[vdW-DF2] AuAl [#193]: calculated band gap = 0.00 eV; vs experiment: AuAl (phase not stated): band gap = 0 eV (metallic, no gap)